compound  space group  system  method  remark  surface energy σ [J/m^2]  observed
fluorite-type AuGa<sub>2</sub>(110) surface  -  8.8 Å thick film  GGA-PBE  -  0.65  -
rock-salt niobium(IV) carbide(110) surface  #225  7.9 Å thick film  GGA-PBE  doubtful: it includes the strain energy of another functional's geometry  3.07  NbC (Fm-3m): mean surface energy = 2.35 J/m²
CGeSiSn(11-20) surface  #156  7.5 Å thick film  MACE-MPA-0 (machine-learned potential)  -  0.92  -
tantalum(IV) carbide (TaC)  #194  (11-20)-oriented surface, 3.7 Å thick film  PET-MAD-S 1.6 (machine-learned potential)  -  2.48  TaC (phase not stated): mean surface energy = 1.29 J/m² (1373 K)
VO2  Pnma  (010) surface, 3.8 Å film  MACE-MPA-0 (machine-learned potential)  -  0.41  -
intermetallic Rh<sub>3</sub>Al(0001) surface  #194  6.5 Å thick film  DFT-LDA  doubtful: it includes the strain energy of another functional's geometry  2.42  -
HgMnSeTe(11-20) surface  #156  8.8 Å thick film  DFT-LDA  not the ground state; doubtful: it includes the strain energy of another functional's geometry  0.33  -
cadmium chromium telluride (CdCrTe<sub>2</sub>)  #160  (010)-oriented surface, 8.9 Å thick film  GGA-PBEsol  -  0.22  -
MgS  P63mc  (10-10) surface, 3.5 Å film  GGA-PBEsol  doubtful: it includes the strain energy of another functional's geometry  0.79  -
intermetallic RuFe<sub>2</sub>Ni(110) surface  #123  4.2 Å thick film  GGA-PBEsol  doubtful: the cells may differ in a second way, such as a distortion that only some of them made, so their differences needn't come from the stated change  2.39  -
α-Ti  P63/mmc  (11-20) surface, 5.8 Å film  GGA-PBEsol  -  2.09  Ti (P63/mmc): mean surface energy = 1.7 J/m²
fluorite-type LaH2  Fm-3m  (111) surface, 9.7 Å film  r2SCAN+D4  -  0.78  -
RbLaCl4  R-3m  (11-20) surface, 5.1 Å film  GGA-PBE  -  0.07  -
tantalum indium selenide (TaInSe<sub>2</sub>)  #187  (11-20)-oriented surface, 10.2 Å thick film  SevenNet-l3i5 (machine-learned potential)  -  0.67  -
lanthanum aluminum germanide (LaAlGe)  #109  (110)-oriented surface, 7.7 Å thick film  GGA-PBE  -  0.95  -
B19 PtTi(001) surface  -  4.8 Å thick film  PW91  doubtful: it includes the strain energy of another functional's geometry  1.66  -
Ru2NiAl3  Cmmm  (010) surface, 12.3 Å film  MACE-MPA-0 (machine-learned potential)  -  2.13  -
hafnium zirconate (HfZrO<sub>4</sub>)  #7  (010)-oriented surface, 15.9 Å thick film  SevenNet-0 (machine-learned potential)  -  1.04  -
Cd2Zn3S5  R3m  (11-20) surface, 7.8 Å film  Stillinger-Weber (force field)  -  1.04  -
BeGeP<sub>4</sub>SnZn(100) surface  #82  5.4 Å thick film  r2SCAN meta-GGA  doubtful: it includes the strain energy of another functional's geometry  1.08  -
zircon-type calcium chromate(VI)  -  (110)-oriented surface, 13.0 Å thick film  r2SCAN+rVV10  doubtful  0.68  -
cobalt nickel silicide (CoNi<sub>2</sub>Si<sub>6</sub>)  #164  (11-20)-oriented surface, 5.7 Å thick film  DFT-LDA  doubtful: it includes the strain energy of another functional's geometry  1.91  -
silver bismuth oxide (AgBiO<sub>2</sub>)  #12  (010)-oriented surface, 7.1 Å thick film  PET-OMat-S (machine-learned potential)  -  0.23  -
NiAs-type chromium monoantimonide(10-10) surface  -  10.4 Å thick film  CHGNet 0.3.0 (machine-learned potential)  -  0.57  -